At the RPBE level, interstitially dissolved O at the [001] symmetric tilt Σ5 (310) boundary in CsCl-type RhAl (areal solute density 1/0.84 nm⁻²) (remark: not checked against measurements) shows a segregation energy for the energetically preferred site, interstitial solute in bulk RhAl as reference (negative = stable segregation) of -2.69 eV.